{"compound": "Co₄Ni₅(001) surface", "space_group": "I4/mmm, no. 139", "system": "slab thickness = 6.9 Å", "method": "r²SCAN+rVV10", "calculated energy band gap [eV]": 0.00}
{"compound": "Ir₂RuY₄(101̄1) surface", "space_group": "R3̄m, no. 166", "system": "slab thickness = 8.1 Å", "method": "HSEsol", "calculated energy band gap [eV]": 0.00}
{"compound": "CuPSr(112̄0) surface", "space_group": "P6̄m2, no. 187", "system": "slab thickness = 14.1 Å", "method": "DFT-r2SCAN", "calculated energy band gap [eV]": 0.00}
{"compound": "FeLiO₃", "space_group": "Pnna, no. 52", "method": "PBEsol+DMFT", "remark": "not the ground state", "calculated energy band gap [eV]": 1.15}
{"compound": "Cl₄SrZn(001) surface", "space_group": "I4₁/a, no. 88", "system": "slab thickness = 7.1 Å", "method": "DFT-HSE06", "calculated energy band gap [eV]": 5.94}
{"compound": "Fe₂LaSi", "space_group": "R3m, no. 160", "method": "PBEsol+DMFT", "calculated energy band gap [eV]": 0.00}
{"compound": "Hg₂SeTe₃Zn₂", "space_group": "P3m1, no. 156", "method": "DFT-PBEsol", "calculated energy band gap [eV]": 0.00}
{"compound": "Hf₅MnRh₄", "space_group": "P4/mmm, no. 123", "method": "DFT-HSE06", "calculated energy band gap [eV]": 0.00}
{"compound": "Bi₂MgNi₂Zr", "space_group": "I4̄2d, no. 122", "method": "r²SCAN0", "calculated energy band gap [eV]": 0.99}
{"compound": "CuOSSc(100) surface", "space_group": "P4/nmm, no. 129", "system": "slab thickness = 7.2 Å", "method": "DFT-HSE06", "remark": "doubtful: the cells may differ in a second way, such as a distortion that only some of them made, so their differences needn't come from the stated change", "calculated energy band gap [eV]": 2.58}
{"compound": "GaAlAs2", "space_group": "Imm2", "system": "(100) surface, 9.3 Å film", "method": "DFT-HSE06", "calculated energy band gap [eV]": 0.30}
{"compound": "Sc₈Y", "space_group": "I4/mmm, no. 139", "method": "MS1", "calculated energy band gap [eV]": 0.00}